{"formula": "SrPdAgGe2", "sg": "#119", "case": "indium substituting for palladium (InPd), 1 out of 5", "xc": "PBEsol", "density of states within about 0.4 eV of the Fermi level [states/eV per atom]": 0.395}
{"formula": "TiAu2", "sg": "I4/mmm", "case": "Ta substituting for Ti, 1 in 9", "xc": "r²SCAN", "density of states within about 0.4 eV of the Fermi level [states/eV per atom]": 0.498, "spin polarisation near the Fermi level [%]": 42.03, "net spin moment of the cell [μB]": 5.268, "largest spin moment on one atom [μB]": 0.562}